DFT results

crystal & symmetry & theory & remark & alloy formation enthalpy from the Pnma parent compounds ZrTe and ZrSe [meV atom⁻¹] \\
\hline
monoclinic Zr4Te3Se & Pm & DFT-HSE06 & doubtful: the cell and its end members may not have kept one structure & 25.95 \\
orthorhombic Zr2TeSe & Pmc2_1 & DFT-HSE06 & doubtful: the cell and its end members may not have kept one structure & 53.20 \\